Calculated properties

## a shorted capacitor of polar (Pca21) Hf0.5Zr0.5O2 (001) between W(110) electrodes, 8 cation planes thick, ordered alloy, bcc W strained to fit the film, single domain, polarization counted from cubic fluorite, with Sn in place of all the outermost cations at its top interface, polarized toward the top interface
r²SCAN+rVV10 results
remark: not checked against measurements; an interface reacted
top-interface CBO shift from the stoichiometric-interface value: 0.37 eV

## short-circuited Pt(001)/BaTiO3(001)/Pt(001) capacitor with a tetragonal P4mm film, 17 cation planes, TiO2-terminated, fcc Pt strained to the film, abrupt single-domain model, Hf in place of all the outermost cations at the top interface, polarized toward the top interface
r²SCAN+rVV10 results
remark: not checked against measurements; carriers spilled into the film in r2SCAN+rVV10, so barriers and fields reflect a pinned band edge, not the interface in the reference capacitor
top-interface CBO shift from the stoichiometric-interface value: 0.92 eV